1. cesium bismuth fluoride CsBiF4 [No. 166], at p = 6 GPa: PBEsol electron effective mass 1.22 mₑ
2. potassium scandium hafnium oxide KScHf2O6 [No. 38]: PBE (remark: doubtful) electron effective mass 2.11 mₑ
3. CaZn2S2Se [Imm2]: PBEsol electron effective mass 0.22 mₑ
4. Al3P2As [P3m1], +0.8% biaxial strain in the (0001) plane: LDA electron effective mass 0.32 mₑ
5. zirconium tin sulfide ZrSn3S8 [No. 166]: PBE electron effective mass 0.43 mₑ
6. ZnIn2Se4 [Aem2], +1.2% biaxial strain in the (001) plane: PBEsol electron effective mass 0.10 mₑ
7. Zr2SiGeO8 [No. 44]: PBEsol electron effective mass 0.49 mₑ
8. low quartz (SiO2), at p = 8 GPa: PBE electron effective mass 0.47 mₑ; vs experiment: SiO2 (amorphous): electron mass = 0.5 m_e (film, tunnelling effective mass, thermally grown thin oxide, Fowler-Nordheim tunnelling)
9. ordered Ge0.25Si0.75O2 [No. 5]: PBEsol electron effective mass 0.60 mₑ
10. calcium zinc oxide CaZn5O6 [No. 8]: PBE electron effective mass 0.20 mₑ
11. barium strontium hafnium oxide Ba2SrHf3O9 [No. 123]: PBE+U electron effective mass 0.49 mₑ
12. W3MoO12 [Pmm2]: PBEsol (remark: doubtful) electron effective mass 0.23 mₑ
13. Cd6Se5Te [No. 146], +1% [0001] uniaxial strain: PBEsol electron effective mass 0.05 mₑ
14. LaScSi2O7 [No. 5]: PBEsol electron effective mass 2.06 mₑ
15. ScGa2Al3N6 [Cm]: PBEsol electron effective mass 0.28 mₑ
16. NaH [Fm-3m], +2.4% uniaxial strain along [001], other dimensions held: PBEsol electron effective mass 0.46 mₑ